hybrid DFT (HSE06) predicts that a neutral missing platinum atom (V_Pt) in SrYPt2Ga2 (C2/m) (24-site supercell, all Δμ = 0 relative to the elemental phases) (remark: doubtful: it includes the strain energy of another functional's geometry) has a formation energy of 2.79 eV.
r²SCAN+rVV10 predicts that carbon on the boron site (C_B) (next to 4 As) in B4PAs2Sb (R3m) (1 out of 16) (remark: doubtful: it includes the strain energy of another functional's geometry) has a substitution energy of 2.93 eV.
hybrid DFT (HSE06) gives Ra2PdO3 (Immm) a lattice constant a of 3.986 Å, a lattice constant b of 4.134 Å, a lattice constant c of 13.60 Å, a density of 8.986 g/cm³, a mean distance to the nearest neighbour of 2.297 Å and a shortest distance between two atoms of 2.050 Å.
DFT-PBEsol gives CaRh2GaSi (I4mm) a bulk modulus of 116 GPa.
DFT-PBEsol gives a slab cut parallel to the (110) plane of TaNbWMo (approximately 9 Å thick, with Cu on the outermost Mo sites) a work function of 4.48 eV.
PET-OMat-S (machine-learned potential) predicts that the (110) surface of Fe2Pd3Au (P4/mmm) (7.7 Å film) has a surface energy of 1.54 J/m2.
DFT (LDA) gives a (11-20)-oriented AlB2-type chromium diboride surface (P6/mmm) (5.9 Å thick layer) a density of states within about 0.2 eV of the Fermi level of 0.435 states/eV per atom, a spin polarisation near the Fermi level of -5.59 % and a largest spin moment on one atom of 0.651 μB.
DFT (r2SCAN) predicts that bismuth on the sulfur site (Bi_S) (next to 1 Ag, 1 Cd and 2 In) in AgCd2InS4 (Cm) (1 out of 16) has a lattice constant a of 15.15 Å, a lattice constant b of 4.192 Å, a lattice constant c of 7.190 Å, a mean distance from the doped site to its 4 nearest neighbours of 2.838 Å and a change in volume per atom of 2.184 %.
DFT (LDA) gives sulfur on the selenium site (S_Se) (site 2 of 4) in wurtz-kesterite Li2ZnSnSe4 (1 out of 16) (remark: doubtful: it includes the strain energy of another functional's geometry) a substitution energy of -0.44 eV.
DFT (LDA) gives SrSbO2Cl (Cmcm) a mean electron effective mass of 0.68 m_e.
rev-vdW-DF2 predicts that a (100)-oriented D022 niobium trialuminide surface (I4/mmm) (3.8 Å thick layer) has a calculated band gap of 0.00 eV. As measured, bulk NbAl3 (tI8 (Al3Ti type), I4/mmm) has a band gap of 0 eV (a metal, no gap).
DFT-PBEsol predicts that a (110)-oriented Co2ZnGe surface (P4/mmm) (8.0 Å thick layer) has a density of states within about 0.2 eV of the Fermi level of 0.858 states/eV per atom.
DFT (LDA) predicts that a (100) slab of iridium oxide (IrO2) (P4_2/mnm) (11.2 Å thick layer) (remark: doubtful: the cells may differ in a second way, such as a distortion that only some of them made, so their differences needn't come from the stated change) has a work function of 6.42 eV.
DFT (r2SCAN) gives In2AsSb (C2/m) a formation energy of -0.09 eV/atom.
HSE06+D3 predicts that dehydroxylated pyrophyllite (Al2Si4O11) has a calculated smallest direct gap of 6.149 eV.
mBEEF gives a neutral Ge-on-Sn antisite in AgSn2GeAs4 (I-42m) (32-atom cell) a density of states within about 0.4 eV of the Fermi level of 0.296 states/eV per atom.
PBEsol+DMFT gives a (110)-oriented FePt4Zn surface (P4/mmm) (7.7 Å thick layer) a largest lasting moment of a d shell in the paramagnet of 2.985 μB and a largest instantaneous moment of a d shell of 3.120 μB.
Stillinger-Weber (force field) predicts that ZnHg4Se2Te3 (Cm) has a volume of 30.1 Å³/atom.
DFT-PBEsol gives Nb6VPt (I4/mmm) a lowest optical phonon at the zone centre (negative if imaginary) of 108.6 cm⁻¹.
optB88-vdW predicts that IrCuB (Fdd2) has a density of states within about 0.4 eV of the Fermi level of 0.228 states/eV per atom.
DFT (r2SCAN) gives tantalum on the titanium site (Ta_Ti) in TiV2MoO6 (R3) (1 out of 4) (remark: doubtful) a net spin moment of the cell of 9 μB and a largest spin moment on one atom of 2.192 μB.
DFT (r2SCAN) predicts that Rb2NaYCl6 (Fm-3m) has a bulk modulus of 23 GPa.
hybrid DFT (HSE06) predicts that Sc5RhPd4 (P4/mmm) has a calculated band gap of 0.00 eV.
r²SCAN+D3(BJ)-ATM predicts that a (110)-oriented Rh3Cu7 surface (C2/m) (7.0 Å thick layer) has a work function of 4.72 eV.